Crystal  Symmetry  Case  Theory  Formation energy with Fermi level in mid gap [eV]
BaPdTeO6  #149  O self-interstitial, chemical potential limit: equilibrium with host decomposition phases  r2SCAN with HSE06 band edges  2.09
LiTlS  P4/nmm  Cl on S's site, in the growth that favours it most  r2SCAN+rVV10 with HSE06 band edges  -0.15